Calculated properties

orthorhombic strontium lead telluride (SrPb2Te3) [#71] / r²SCAN / volume: 36.0 Å³ per atom
tetragonal Zr-Mo-In compound Zr2MoIn [#123] / HSE / computed band gap: 0.00 eV
orthorhombic Sc-Ti-Pt compound Sc2TiPt3 [#71] / HSE (remark: without LO-TO splitting) / highest zone-center phonon: 280 cm⁻¹
rhombohedral tin germanide (SnGe9) [#160] / GFN1-xTB (tight binding) / volume: 25.1 Å³ per atom
trigonal HfPtSSe3 [#156], biaxially strained by +4.5% in the (0001) plane / DFT-LDA / computed band gap: 0.30 eV
rhombohedral Hf-Ti-Ni-W compound HfTiNiW3 [#160] / vdW-DF2 / density of states within about 0.4 eV of the Fermi level: 1.095 states/eV per atom
trigonal magnesium antimonide (Mg3Sb2) [#164], uniaxial [0001] strain of +1% / TASK / computed smallest direct gap: 2.880 eV
ZrPdGe [F-43m], on the lattice of TiPdGe / GGA-PBEsol (remark: doubtful) / mean electronic relative permittivity: 18.00 / long-wavelength refractive index (mean over directions): 4.243
Sr2PtAuN [P4/mmm] / PET-OMat-S (machine-learned potential) / volume: 22.8 Å³ per atom
monoclinic Y-Cu-Zn compound YCuZn [#12] / GGA-PBEsol (remark: without LO-TO splitting) / highest zone-center phonon: 201 cm⁻¹
tetragonal LiBa4AuC2O10 [#121] / r²SCAN (remark: without LO-TO splitting) / highest zone-center phonon: 1431 cm⁻¹
tetragonal manganese zinc sulfide (MnZnS2) [#115] / r²SCAN+SOC / hole mass (harmonic mean over directions): 1.652 m_e / largest spin moment on one atom: 4.205 μB / largest orbital moment on one atom, in size: 0.003 μB